DFT results

Formula; Symmetry; Case; Method; Remark; Result
monoclinic HfZrCN; P2₁/m; -; PBE; -; D(E) averaged from about 0.2 eV below to about 0.2 eV above E_F 0.249 states/eV per atom
triclinic WTi₅C₆; P-1; -; LDA; -; D(E) averaged from about 0.4 eV below to about 0.4 eV above E_F 0.275 states/eV per atom
BiVC2; P3m1; Zr substituting for V (5-fold site), 25% Zr; PBE+D3(BJ); -; "D(E) averaged from about 0.4 eV below to about 0.4 eV above E_F 0.400 states/eV per atom; spin polarization around the Fermi energy 2.73 %; total magnetic moment per cell 0.247 Bohr magnetons; maximum spin magnetic moment on a single atom 0.161 Bohr magnetons"
monoclinic ordered In₀.₅Ga₀.₅As₀.₅Sb₀.₅; Pm; neutral Sb vacancy (V_Sb) (next to 1 Ga and 3 In), 32-atom host supercell, chemical potentials taken from the elemental phases; PBEsol; doubtful: it includes the strain energy of another functional's geometry; defect formation energy 1.85 eV
monoclinic MoReSe₄; Cm; 2D form, 2-layer; PBE+D3(BJ); -; "avg. NN distance r_NN 2.512 Å; vertical height h between the lowest and highest atoms 9.981 Å; mean layer spacing 6.407 Å"
cubic EuOs₄Sb₁₂; Im-3; neutral Sb vacancy (V_Sb), 34 atoms/cell; PBE; -; "mean radial displacement of the defect's first coordination shell (positive outward) 0.194 Å; max. displacement of host atoms 0.276 Å"
rhombohedral InCu₃O₂; R-3m; Pb on the Cu site (Pb_Cu), 16.7% Pb doping; PW91; doubtful; D(E) averaged from about 0.4 eV below to about 0.4 eV above E_F 0.219 states/eV per atom
PbSnS2; R-3m; (10-10) surface, 4.8 Å film; HSE06@PBE; -; EA 3.78 eV
In3GaS4; P3m1; -; r2SCAN+rVV10; -; "calculated largest gap near E_F 1.212 eV; calculated energy gap between occupied and unoccupied states 1.212 eV"
In2GaAlO6; P-6m2; neutral In-on-Ga antisite, 40-atom cell, from the pure elements; PBEsol; -; defect formation energy 1.45 eV
monoclinic Ga₃AsSb₂; Cm; Zn on the Ga site (Zn_Ga) (next to 2 As and 2 Sb), 1 out of 15; SevenNet-l3i5 (machine-learned potential); -; energy of substitution -0.07 eV
rutile magnesium difluoride; P4₂/mnm; neutral Mg vacancy (V_Mg), 24-atom supercell at +1.5% (001) epitaxial strain; PBE+D3; -; "total magnetic moment per cell 2 Bohr magnetons; maximum spin magnetic moment on a single atom 0.292 Bohr magnetons"
(1 1 1) diamond-cubic germanium surface; -; hydrogen-terminated film, 6.6 Å thick; r²SCAN; -; valence band maximum below the vacuum level 4.79 eV
orthorhombic In₂AlAs₂Sb; Imm2; -; r²SCAN; -; volume per atom 28.7 A^3/atom
(0 0 1) zeta-Fe2N-type tungsten hemicarbide surface; -; 5.2 Å slab; AM05; doubtful; D(E) averaged from about 0.2 eV below to about 0.2 eV above E_F 0.363 states/eV per atom
monoclinic LaYTa₂O₈; P2; -; PBE; -; electron band mass 1.79 m_e